Al3NiCoRh (P4mm) by DFT (r2SCAN) => computed bandgap 0.00 eV
Au6RuHf2 (C2/m), (001) facet, 6.2 Å thick layer by MVS => computed bandgap 0.00 eV
SnRh8 (I4/mmm), (001) facet, 7.7 Å thick layer by HSEsol => computed bandgap 0.00 eV
V2CS (R-3m), (11-20) facet, 7.6 Å thick layer by hybrid DFT (HSE06) => computed bandgap 0.00 eV